Simulation summary

## InAl3O6 (R3), Sn substituting for Al (site 1 of 3), 1 in 12
DFT (LDA) results
substitution energy: 6.8 eV

## trigonal ordered MoS$_{1.5}$Se$_{0.5}$ (P3m1), fluorine replacing sulfur (site 2 of 3), site fraction 1/12
PBE+D3(BJ) results
substitution energy: 0.0 eV

## rhombohedral Ba$_{2}$MgB$_{6}$O$_{12}$ (R$\bar{3}$), sodium replacing barium, site fraction 1/4
MACE-MPA-0 (machine-learned potential) results
substitution energy: 4.1 eV

## TaNb3N4 (Cm), O substituting for N (next to 6 Nb), 1 in 12
MACE-MPA-0 (machine-learned potential) results
substitution energy: -0.6 eV

## tetragonal scheelite bismuth orthovanadate, indium replacing bismuth, site fraction 1/4
DFT-r2SCAN results
substitution energy: -0.5 eV

## Pb2AlTaO6 (P4/mmm), Cl substituting for O (next to 1 Al and 1 Ta), 1 in 18
DFT-PBE results
substitution energy: 3.5 eV

## cubic ordered Mg$_{0.75}$Zn$_{0.25}$O (Pm$\bar{3}$m), indium replacing magnesium, site fraction 1/12
PET-OMat-S+D3(BJ) (machine-learned potential) results
substitution energy: 5.1 eV

## rhombohedral ordered Sn$_{0.2}$Ge$_{0.2}$Si$_{0.6}$ (R3m), antimony replacing tin (site 2 of 2), site fraction 1/6
DFT-PBEsol results
remark: doubtful: it relaxed to a cell whose proportions differ from the given one's by over 8%
substitution energy: 0.6 eV

## α-BiB3O6 (C2), Sn substituting for B (3-fold site), 1 in 12
DFT-PBE results
remark: doubtful: it includes the strain energy of another functional's geometry
substitution energy: 4.7 eV

## omega-tungsten diboride, chromium replacing tungsten, site fraction 1/16
PET-OMat-S (machine-learned potential) results
substitution energy: -0.2 eV

## ZrTiPt2Si2 (Pmn21), Ge substituting for Si (next to 4 Pt, 3 Ti and 2 Zr), 1 in 8
PET-OMat-S (machine-learned potential) results
substitution energy: 0.6 eV

## orthorhombic Th$_{3}$Tl$_{5}$ (Cmcm), tin replacing thallium (site 2 of 3), site fraction 1/20
DFT-r2SCAN results
substitution energy: -0.5 eV

## AlB2-type zirconium diboride, chlorine replacing boron, site fraction 1/16
DFT-r2SCAN results
substitution energy: 7.1 eV

## rhombohedral nickel gallate (R3m), lithium replacing nickel (4-fold site), site fraction 1/4
DFT-PBE results
remark: doubtful
substitution energy: -2.9 eV

## tetragonal ordered AlAs$_{0.5}$P$_{0.5}$ (P$\bar{4}$m2), tellurium replacing phosphorus, site fraction 1/8
r²SCAN+SOC results
remark: doubtful: it includes the strain energy of another functional's geometry
substitution energy: 1.7 eV

## rhombohedral VTaC$_{2}$ (R$\bar{3}$m), titanium replacing tantalum, site fraction 1/7
DFT-r2SCAN results
remark: doubtful: it includes the strain energy of another functional's geometry
substitution energy: -1.0 eV

## tetragonal Rb$_{3}$TaO$_{8}$ (I$\bar{4}$2m), nitrogen replacing oxygen (site 1 of 2), site fraction 1/16
revTPSS results
remark: doubtful: it includes the strain energy of another functional's geometry
substitution energy: 2.7 eV

## rhombohedral ordered Hf$_{0.5}$Zr$_{0.5}$C (R$\bar{3}$m), boron replacing carbon, site fraction 1/14
SevenNet-0 (machine-learned potential) results
substitution energy: 1.0 eV

## B20 PtAl (P2$_{1}$3), lead replacing aluminum, site fraction 1/16
DFT-PBE results
substitution energy: 3.3 eV

## SnSSe (P2/m), I substituting for Se, 1 in 8
PBE+D3 results
remark: doubtful: it includes the strain energy of another functional's geometry
substitution energy: 0.0 eV

## tetragonal ordered Mg$_{0.5}$Cd$_{0.5}$S (P4/mmm), iodine replacing sulfur (next to 2 Cd and 4 Mg), site fraction 1/16
DFT-r2SCAN results
substitution energy: 1.8 eV

## orthorhombic HfTa$_{2}$C$_{3}$ (Immm), boron replacing carbon (site 1 of 2), in-plane biaxial strain of -1.5%, (001) orientation (pseudocubic {110}), 1-in-15 substitution
DFT-PBE results
remark: doubtful: it includes the strain energy of another functional's geometry
substitution energy: 0.6 eV

## aluminum, substitutional tin, site fraction 1/27
r²SCAN+SOC results
remark: doubtful
substitution energy: 1.3 eV

## molybdenum, substitutional tungsten, site fraction 1/32
DFT-PBE results
remark: doubtful
substitution energy: 0.0 eV

## rhombohedral ordered GeTe$_{0.5}$Se$_{0.5}$ (R3m), iodine replacing tellurium (site 2 of 2), site fraction 1/8
DFT-r2SCAN results
remark: doubtful: it includes the strain energy of another functional's geometry
substitution energy: 0.8 eV

## titanium mononitride, carbon replacing nitrogen, site fraction 1/16
SevenNet-l3i5 (machine-learned potential) results
substitution energy: 1.7 eV

## β-zirconium nitride chloride, oxygen replacing chlorine, site fraction 1/8
MACE-MPA-0+D3(BJ) (machine-learned potential) results
substitution energy: -0.5 eV

## orthorhombic thallium metavanadate (Pbcm), hydrogen replacing oxygen (site 3 of 3), site fraction 1/24
DFT-PBEsol results
substitution energy: 3.9 eV

## orthorhombic Ti$_{2}$PtNiSi$_{2}$ (Pmn2$_{1}$), palladium replacing platinum, site fraction 1/4
DFT-PBEsol results
substitution energy: 0.5 eV

## BiSb$_{3}$Te$_{6}$, iodine replacing tellurium (site 3 of 6) in a sheet, site fraction 1/18
PET-MAD-S 1.6 (machine-learned potential) results
substitution energy: -0.2 eV

## monoclinic Ge$_{4}$S$_{2}$SeTe (Pm), bismuth replacing tellurium, site fraction 1/4
rVV10 results
substitution energy: 1.1 eV

## pyrargyrite (silver thioantimonite), tin replacing antimony, site fraction 1/6
DFT-r2SCAN results
substitution energy: 0.2 eV